Calculated properties

When Au₂Pd₃Zr in Cmmm, #65 ((001) biaxial strain, ε = +1%) is calculated with OFR2, the density of states within about 0.2 eV of the Fermi energy is 0.344 states/eV per atom, the strain-induced change in total energy is 1.873 meV atom⁻¹ and the direction-averaged in-plane stress σip (positive for tension) is 1.955 GPa. When ordered Zr₀.₅Hf₀.₅S₁.₅Te₀.₅ in P3m1, #156 ((0001) biaxial strain, ε = -0.5%) is calculated with rSCAN, the density of states within about 0.2 eV of the Fermi energy is 0.231 states/eV per atom. We ran HISS+SOC on AgHfZr in P4/nmm, #129 and found that its density of states within about 0.2 eV of the Fermi energy is 0.832 states/eV per atom. When BSi₂Ti₆ in P6̄2m, #189 is calculated with r2SCAN, the density of states within about 0.2 eV of the Fermi energy is 0.616 states/eV per atom.